Ni$_{2}$ReTa$_{3}$Si$_{3}$ (Amm2) / r2SCAN meta-GGA / cell volume per atom 13.9 Å^3/atom
V$_{3}$F$_{8}$ (C2/m) / r²SCANh / calculated smallest direct gap 0.62 eV / crystal density 3.61 g/cm³
VOBr (Pmmn), double counting: following, kelvin: 600 / PBEsol+DMFT at 600 K, paramagnetic / DMFT band gap in the paramagnetic phase 1.0 eV / maximum single-axis long-lived local moment of the paramagnetic phase from DMFT 2.0 μ_B / largest single-axis instantaneous local moment from dynamical mean-field theory 2.19 μ_B
Ti$_{2}$PbBaO$_{6}$ (P4mm) / r2SCAN meta-GGA / cell volume per atom 13.0 Å^3/atom
CuLi$_{2}$Sb (F-43m) / r²SCAN+rVV10 / net magnetic moment μ 0.00 μB/atom
NaCa2Tl (Fm-3m) / r2SCAN meta-GGA / cell volume per atom 30.3 Å^3/atom
ThCl$_{2}$F$_{2}$ (P2$_{1}$/m) / r²SCAN+rVV10 / net magnetic moment μ 0.00 μB/atom
K$_{2}$PH$_{2}$ (Cm) / r2SCAN meta-GGA / crystal density 1.61 g/cm³ / cohesion energy 2.32 eV per atom
Ni3Fe2GeO8 (R3m) / r²SCAN+U / enthalpy of formation -1.58 eV per atom
RuTcCrSc (F-43m), spin-restricted / r2SCAN meta-GGA / modulus of elasticity in shear 87 GPa / Young's modulus of elasticity 230 GPa
BaPbO$_{6}$H$_{6}$ (P3) / r2SCAN meta-GGA / cell volume per atom 11.5 Å^3/atom
CuOs$_{2}$Ta$_{5}$ (I4/mmm) / DFT (PBE) / cell volume per atom 16.4 Å^3/atom
Lu(CN2)Cl (Cccm) / DFT (PBE) / crystal density 5.13 g/cm³ / cohesion energy 5.89 eV per atom
Hg$_{3}$YBr$_{6}$ (C2/m) / r²SCAN+rVV10 / crystal density 6.15 g/cm³ / cohesion energy 2.67 eV per atom
Pd$_{4}$Os$_{3}$Re$_{5}$ (R3m), spin-restricted / r2SCAN meta-GGA / enthalpy of formation -0.02 eV per atom
Eu$_{2}$LiRbF$_{6}$ (P4/nmm) / DFT (PBE) / crystal density 5.15 g/cm³ / E$_{hull}$ (compound itself excluded from the hull) 7 meV per atom / cohesion energy 4.69 eV per atom / density of states at the Fermi energy 0.10 per eV per atom
Ir$_{2}$RhCo (P4/mmm) / r2SCAN meta-GGA / site magnetic moment (max.) 1.91 μ_B / net magnetization 0.45 T / Fermi-level spin polarization magnitude 17 % / E(lowest non-FM order) − E(FM) 27.1 meV per magnetic atom
Se$_{2}$O$_{2}$Cl$_{6}$ (P-1) / r²SCAN+D4 / calculated E$_{gap}$ 2.97 eV
Y$_{3}$Cm$_{2}$P$_{4}$ (R-3m) / r2SCAN meta-GGA / crystal density 6.46 g/cm³ / E$_{hull}$ (compound itself excluded from the hull) 46 meV per atom / cohesion energy 5.29 eV per atom / density of states at the Fermi energy 0.33 per eV per atom
CrInSe$_{2}$ (P6$_{3}$/mmc) / r2SCAN meta-GGA / current spin polarization along the optimal direction 0.0 % / maximum altermagnetic splitting ΔE$_{max}$ 0.00 eV / mean altermagnetic band splitting 0.000 eV / stabilization energy of the best altermagnetic state over the best non-altermagnetic state -9.0 meV per magnetic atom
Mn$_{3}$Cu$_{2}$Na$_{2}$O$_{10}$ (C2/m) / r²SCAN+U (remark: the magnetic order is undecided) / net magnetic moment μ 0.29 μB/atom
FeScO$_{4}$H$_{2}$ (P2$_{1}$) / r2SCAN meta-GGA / crystal density 3.90 g/cm³ / E$_{hull}$ (compound itself excluded from the hull) 29 meV per atom / cohesion energy 5.20 eV per atom
NaNbO2 (P63/mmc) / HSE06 hybrid DFT / enthalpy of formation -2.32 eV per atom
Bi$_{2}$YNaCs$_{2}$ (Ibam) / DFT (PBE) / calculated E$_{gap}$ 0.72 eV